Simulation summary

Crystal, Symmetry, System, Method, Remark, Result
a-Ta3N5, -, "reaction Ta-N + HBr → Ta-Br + H-N of one molecule with one Ta-N bond, for cleavage of one 1.94 Å bond chosen for its low final-state energy, with attack on Ta bound to 5 N and the leaving N bridging 3 Ta at 100° and 102° to the cleaved bond", PBE0-D3(BJ) on r2SCAN+rVV10 geometries, the same calculation in r2SCAN+rVV10 missed its lab check on reaction energies; a learned potential made the glass; other bonds change too; the search is unsure in glasses with a metal; the molecule falls apart with no barrier; the attacked bond doesn't fully break, "reaction energy (from the free gas and the empty glass, negative if favourable) -0.95 eV"
O interstitial in low-density amorphous InGaZnO4 (5.53 g/cm³), -, "site hosting a peroxide anion at net defect charge 0, cation–O distances 1.87 Å (Ga) and 1.95 Å (Zn) for one atom, 1.96 and 2.19 Å (both Zn) for the other", r2SCAN, "a learned potential made the glass; not checked against measurements, and a related check on crystals missed; a single hole may be bound too weakly; one site in one model", transition level below conduction band (-1/-2) 0.99 eV; transition level above valence band (-1/-2) 0.51 eV
gas-phase ion-pair formation e⁻ + VCl3(NEt2) → VCl2(NEt2)⁺ + Cl⁻ + e⁻, -, -, PBE0-D3(BJ)//ωB97X-D3(BJ), not checked against measurements, thermochemical threshold energy at 0 K 7.55 eV
rutile (titania), -, "manganese at the titanium position (MnTi), charge -1, spin 2, about D2h symmetry, nucleus: Mn with 6 O at 1.94 to 2.09 Å, part of the defect and with the most spin", HSE06, -, net spin on the atom (in its Voronoi cell) 3.740 electrons; net s spin on the atom (in its PAW sphere) 0.022 electrons; net p spin on the atom (in its PAW sphere) 0.027 electrons; net d spin on the atom (in its PAW sphere) 3.687 electrons
GaN (gallium(III) nitride), -, "magnesium–calcium defect pair (MgGa–CaGa), charge -1, spin 1/2, about Cs symmetry, nucleus: Mg with 4 N at 2.01 to 2.09 Å, part of the defect, 2.09 Å from the atom with the most spin", HSE06, the isotropic part lacks core polarization, principal ²⁵Mg hyperfine value (smallest in size) 2.77 MHz; principal ²⁵Mg hyperfine value (middle in size) 3.82 MHz; principal ²⁵Mg hyperfine value (largest in size) 3.92 MHz
"amorphous mixed oxide of indium, gallium and zinc in the atomic proportions 10:1:1", -, "O atom (neighbours In at 2.05 Å (which has 5 O), In at 2.09 Å (6 O), In at 2.10 Å (4 O); 2.18 Å from the defect) at an O vacancy (charge +2; the missing O was bonded to 4 In; nearest metals In at 2.2 Å, In at 2.4 Å, In at 2.7 Å, In at 2.8 Å and In at 3.5 Å)", LAK on r2SCAN geometries, such values missed their lab check; a learned potential made the glass, quadrupole coupling C_Q of ¹⁷O 5.95 MHz; field-gradient asymmetry η 0.47
"Ru(0001), with a quarter layer of O in hcp hollows (2×2)", -, "band of the C-C stretch of CH bonded to two C and Ru (mixed with the bend of CH bonded to two C and Ru; the highest in wavenumber of 3 such; 3 modes per cell) at the reacting site after the step RuCp2 → C10H9Ru* + H* (RuCp2 dissociates at a C-H bond of a ring), simulation cell of 1.0 nm²", rev-vdW-DF2, the product may have lower forms, mean length of the stretching bonds 1.434 Å
α-quartz-type SiO2(10-10) with a vicinal silanol density of 7.6 per nm², -, "W atom (in F5W; bonded to 5 F, and to O of the surface) of the adsorbed product of the step O-H* + WF6 → O-WF5* + HF, θ = 0.76 nm⁻²", r2SCAN ΔSCF on r2SCAN+rVV10 geometries, "its lab check passed, but had no case like this; its calibration, in a metal, may not carry over; the product may have lower forms; less sure, as electrons probably drifted into a level that the hole pulls down; functionals disagree widely; less sure for a transition metal in a compound", "core-level W 4f7/2 binding energy (from the vacuum level of the adsorbate-free surface, calibrated to one measured line) 43.95 eV"
(0001) face of beta-Si3N4 carrying 6.0 NH2 sites and 6.0 NH sites per nm², -, "band of the wag of NH2 bonded to Si (one mode per cell) at the reacting site before the step N-H* + N-Hf(NH2)3* → (N)2Hf(NH2)2* + NH3 (earlier: HfCl4 binds at N-H and loses Cl as HCl, then NH3 replaces the grafted group's Cl with NH2, releasing HCl (three times)), simulation cell of 1.5 nm²", r2SCAN+rVV10, "such values missed their lab check in r2SCAN+rVV10; less sure, as it couples to atoms that were held", harmonic wavenumber 745 cm-1
"amorphous mixed oxide of indium, gallium and zinc in the atomic proportions 4:1:1", -, "O atom (of a hydroxyl; neighbours Zn at 2.12 Å (which has 5 O), In at 2.18 Å (5 O), In at 2.34 Å (6 O); H at 0.987 Å; 0.99 Å from the defect) at interstitial H (charge +1; as a hydroxyl; nearest metals In at 2.5 Å, Zn at 2.5 Å, In at 2.6 Å, In at 2.8 Å and In at 3.0 Å)", r2SCAN with a full core hole, such values missed their lab check; a learned potential made the glass, shift of the onset of the O K-edge absorption (relative to the same atom without the defect) 2.13 eV; shift of the centroid of the O K-edge absorption (relative to the same atom without the defect) 0.62 eV
gaseous TiS, -, name: titanium monosulfide, binary-encounter-Bethe (BEB) theory on G0W0 levels//ωB97X-D3(BJ), not checked against measurements, peak total electron-impact ionization cross section 9.92 Å²; electron energy at the peak of the ionization cross section 56 eV
wurtzite AlN with Mg on 16.7% of the cation sites and Zr on 16.7% of the cation sites, -, "(0001) film at +1% biaxial strain, one quasi-random Al32Mg8Zr8N48 cell, uniform polarization reversal through the layered hexagonal structure", HSE06 on r2SCAN+rVV10 geometries, not checked against measurements, switching barrier 190.6 meV per formula unit
VO(C6H5O2)2(H2O)2⁺ (aq), -, "distorted octahedral, singlet, ligand bound by 2 phenolic O and 1 phenolic OH, protonated at coordinated phenolic O and phenolic O; ligand, in any protonation state: catecholate", B3LYP-D4/C-PCM with no outer waters, -, highest harmonic wavenumber 3795 cm-1
the gas-phase protolysis Ga(CH3O)2F + CH3OH → Ga(CH3O)3 + HF, -, -, PW6B95-D3(BJ)//ωB97X-D3(BJ), -, reaction enthalpy at 298 K 31.2 kJ/mol
R3m InGaZnO4 with 11.1% of the Zn atoms replaced by Ge (1.4×10²¹ cm⁻³), -, "crystalline, Ga and Zn in distinct layers, ordered neutral dopants, lattice constants fixed at pristine r2SCAN values, dopant site symmetry m, SOC neglected", LAK on r2SCAN geometries, not checked against measurements, Fermi level above the conduction band edge (undoped host with as many electrons in rigid bands) 1.848 eV; density of states at the Fermi level (undoped host with as many electrons in rigid bands) 3.1e+21 per eV per cm³
reaction Ni(CH2CHCH2)(Cp)* → Ni(cyclo[CCHCHCHCH])(CH2CHCH2)* + H* on Ni-terminated δ-Ni2Si(100) (axes b < a < c) precovered with 4.8 I per nm², -, A = 1.05 nm², RPBE//rev-vdW-DF2, "the layer rearranges into a higher form than its reference, and a lower one may exist; the reactant is unbound in this method, so this means little", activation barrier from the adsorbed reactant 2.93 eV
wurtzite-phase ZnO (10-10) surface without adsorbates, -, "etch step SOCl2(g) → Cl (on 2 Zn) + SOCl (on 1 O and 1 Zn), with the surface's Zn-O formed, and Zn-O parted (SOCl2 breaking its S-Cl bond), in-plane cell area of 1.34 nm²", HSE06-D3(BJ)//r2SCAN+rVV10, not checked against measurements; a lower product lies off this path, reaction energy (from the separated reactants to the product) -3.19 eV
gaseous Pt(CO)3(SMe2), -, name: tricarbonyl(dimethyl sulfide)platinum, G0W0@ωB97X-D3(BJ)//ωB97X-D3(BJ), not checked against measurements, "binding energy of occupied level 7 (counted from the highest, with levels of like energy grouped) 13.5 eV; binding energy of occupied level 8 (counted from the highest, with levels of like energy grouped) 15.0 eV; binding energy of occupied level 9 (counted from the highest, with levels of like energy grouped) 15.3 eV; binding energy of occupied level 10 (counted from the highest, with levels of like energy grouped) 15.5 eV; binding energy of occupied level 11 (counted from the highest, with levels of like energy grouped) 15.7 eV; binding energy of occupied level 12 (counted from the highest, with levels of like energy grouped) 15.9 eV"
"amorphous mixed oxide of indium, gallium and zinc in the atomic proportions 1:2:1", -, "O atom (bonded to 1 In, 1 Ga and 1 Zn; 2.66 Å from the defect) at interstitial H (charge +1; as a hydroxyl; nearest metals Ga at 2.4 Å, Zn at 2.6 Å, Ga at 2.7 Å, Ga at 3.3 Å and In at 3.4 Å)", r2SCAN, such values missed their lab check; a learned potential made the glass, quadrupole coupling C_Q of ¹⁷O 5.94 MHz; field-gradient asymmetry η 0.57
4H-silicon carbide, -, "defect pair of vanadium at the silicon position and arsenic at the silicon position, most stable configuration of each charge state", DD-r2SCAN, the pair may not be bound; not checked against measurements, "relaxation volume (charge +2, Fermi level at the valence band top) 4.1 Å³; relaxation volume (charge +2, Fermi level at the conduction band bottom) 5.0 Å³; slope of the formation energy with tensile biaxial strain in the (001) plane (charge +2, Fermi level at the valence band top) -196 meV/%; slope of the formation energy with tensile strain under uniaxial stress along [100] (charge +2, Fermi level at the valence band top, minimum over orientations) -79 meV/%; slope of the formation energy with tensile strain under uniaxial stress along [100] (charge +2, Fermi level at the valence band top, maximum over orientations) -78 meV/%"
amorphous Ga-Zn oxide (Ga:Zn = 5:1), -, "O atom (bonded to 3 Ga at 1.87 to 1.95 Å), defect-free, quenched sample 5", r2SCAN with semicore states, such values missed their lab check; a learned potential made the glass, quadrupole coupling C_Q of ¹⁷O 5.72 MHz
"amorphous mixed oxide of indium, gallium and zinc in the atomic proportions 2:3:1", -, "In atom (bonded to 6 O; 3.90 Å from the defect) at an O vacancy holding one H (charge -1; as H on metal; the missing O was bonded to 2 In, 1 Ga and 1 Zn; nearest metals In at 1.7 Å, Zn at 2.2 Å, Ga at 2.3 Å, In at 3.1 Å and Ga at 3.4 Å)", LAK on r2SCAN geometries, "such values missed their lab check, which had only other elements; a learned potential made the glass; it may ionize in a larger cell; metals trap two of the electrons, and in HSE06 such forms are almost never as stable as charge +1; the sign means little, as η is near 1", quadrupole coupling C_Q of ¹¹⁵In 95 MHz
TiSi (titanium monosilicide), Pnma, platinum at the silicon position (PtSi), r2SCAN, -, Bader charge of Pt -2.28 e; magnetic moment of Pt 0 μB; relaxation volume 7.2 Å³; shortest Pt-Si distance 2.38 Å; shortest Pt-Ti distance 2.61 Å
Cu3Al, Pmmn, "unsupported (100) film with a thickness of 0.84 nm, made, 4-layer slab (a shorter than b), T = 300 K, transport along [001]", PBEsol on rescaled r2SCAN geometries, not checked against measurements, ballistic conductance per width (Fermi level shifted by -0.2 eV) 9.67 G₀/nm; ballistic conductance per width (Fermi level shifted by -0.1 eV) 9.64 G₀/nm; ballistic conductance per width (Fermi level shifted by +0.1 eV) 10.5 G₀/nm; ballistic conductance per width (Fermi level shifted by +0.2 eV) 10.1 G₀/nm
m-zirconium oxide, -, "gallium at the zirconium position (GaZr), charge 0, spin 1/2, about C1 symmetry, nucleus: O with 1 Ga at 1.91 Å and 2 Zr at 2.03 to 2.15 Å, 2.74 Å from the atom with the most spin", HSE06, "a lower, rearranged state exists", net p spin on the atom (in its PAW sphere) 0.016 electrons
2H-stacked MoS2 (P63/mmc) in which rhenium substitutes for 4.17% of the molybdenum atoms (impurity density 7.7×10²⁰ cm⁻³), -, "layered bulk crystal, periodic neutral dopants, pristine r2SCAN+rVV10 cell, no SOC", HSE06 on r2SCAN+rVV10 geometries, not checked against measurements, "band velocity relative to the undoped band's (corrected for the array's band folding, at the Fermi surface) 0.99; spectral weight kept by the unfolded band (at the Fermi surface) 92 %; share of the band on Re (at the Fermi surface) 2.2 %; share of the band on the replaced atom before doping (at the Fermi surface) 2.9 %"
"amorphous mixed oxide of indium, gallium and zinc in the atomic proportions 2:1:3", -, "O atom (bonded to 2 In and 2 Zn; 3.29 Å from the defect) at interstitial H (charge +1; as a hydroxyl; nearest metals In at 2.5 Å, In at 2.7 Å, In at 2.8 Å, Zn at 2.9 Å and Zn at 3.1 Å)", HSE06 on r2SCAN geometries, such values missed their lab check; a learned potential made the glass, quadrupole coupling C_Q of ¹⁷O -3.10 MHz
F-43m phase of AlAs with Ge-for-Al substitution at 6.25% of the Al positions (doping level 1.4×10²¹ cm⁻³), -, "without spin-orbit coupling, periodic arrangement of neutral dopant atoms, undoped bulk r2SCAN cell dimensions", TASK on r2SCAN geometries, not checked against measurements; one dopant per cell can't show mixed charge states, number of free carriers per dopant in the host's bands 0.00
amorphous GaZnO_x (Ga/Zn = 2/1), -, "O atom (bonded to 3 Ga; 3.04 Å from the defect) at an O vacancy (charge +2; the missing O was bonded to 3 Ga; nearest metals Ga at 2.0 Å, Ga at 2.5 Å, Ga at 3.1 Å, Ga at 3.5 Å and Ga at 3.5 Å)", r2SCAN, "not checked against measurements; a learned potential made the glass; without the cell's charged background, about 0.2 eV higher per unit of positive charge; with the core hole its sign may differ", initial-state O 1s binding-energy shift (relative to its element's mean in the defect-free film) 0.77 eV; initial-state O 1s binding-energy shift (relative to the same atom without the defect) 0.13 eV
perfect crystal of C11b MoSi2, -, "mode I loading normal to (101) at 0 K, fixed cross-section, no shear, slip suppressed by the minimum cell size, tension positive", r2SCAN, -, normal stress (at 18% strain) 42.5 GPa; normal stress (at 21% strain) 43.6 GPa; normal stress (at 22.5% strain) 43.7 GPa; normal stress (at 23.25% strain) 43.6 GPa; normal stress (at 24% strain) 43.5 GPa; normal stress (at 27% strain) 42.8 GPa
[Ce(CH3O3S)(H2O)8]²⁺(aq), -, "tricapped trigonal prismatic, doublet, ligand bound by 1 sulfuryl O; ligand, in any protonation state: methanesulfonate", ωB97M-V/SMD//B3LYP-D4 with 12 explicit outer waters, -, total intrinsic atomic orbital charge on the outer waters 0.50 e
Ta(CH3O)4(NH2)* → Ta(CH3O)4(NH)* + H* on the N-terminated ε-TaN(10-11) surface, -, -, harmonic transition-state theory on rev-vdW-DF2, this method missed its lab check on barriers; a bond is so stretched that an adsorbate may be little more than its pieces, log10 of the forward rate constant in s⁻¹ (200 °C) 3.0; log10 of the forward rate constant in s⁻¹ (300 °C) 4.9; log10 of the forward rate constant in s⁻¹ (400 °C) 6.2